First-principles data

## Cs<sub>2</sub>MoO<sub>8</sub>P<sub>2</sub> (Pba2)
r2SCAN+U results
volume per atom: 17.5 Å^3/atom

## K2NiBr6 (P4/mnc)
r2SCAN+rVV10 results
volume per atom: 27.9 Å^3/atom